Computed values

formula & space group & method & mean atomic volume [Å3/atom] \\
\hline
MnZnTe$_{2}$ & P$\bar{4}$m2 & DFT-PBEsol & 28.4 \\
In2GaN3 & P3m1 & DFT (r2SCAN) & 14.2 \\
SrCaRu$_{2}$O$_{6}$ & I$\bar{4}$2m & SevenNet-l3i5 (machine-learned potential) & 12.2 \\
InGa$_{2}$Sb$_{3}$ & I$\bar{4}$m2 & MACE-MPA-0 (machine-learned potential) & 31.8 \\